DFT results

Q: What does HSE06 ΔSCF on r²SCAN+rVV10 geometries give for an O atom (in C9H21O3Ti; bonded to C and Ti) of reacted Ti(OiPr)4 (split into C9H21O3Ti (on O and Zr) and C3H7O (on Zr)) on bare monoclinic ZrO2(-111) (coverage 0.56 per nm²) (remark: its lab check passed, but had no case like this; other products may be lower)?
A: The E$_{B}$(O 1s) (adsorbate-free surface E$_{vac}$ = 0, calibrated to one experimental line) is 536.48 eV and the binding energy offset of the oxygen 1s photoemission peak from the substrate's own peak is 1.30 eV.